Simulation summary

## MnPdNi6 (#123)
r2SCAN meta-GGA results
ΔEf: -0.08 eV per atom

## In3P2Sb (#119)
WC results
ΔEf: -0.11 eV per atom